First-principles data

1. PH₃ adsorbed on fluorinated bixbyite In₂O₃(111) with 3.4 bridging F per nm², not dissociated, surface concentration 0.56E14 cm-2: r2SCAN+rVV10 total Bader charge summed over the adsorbate atoms, net of nuclear charge 0.17 e, ΔE_vac on adsorption -0.43 eV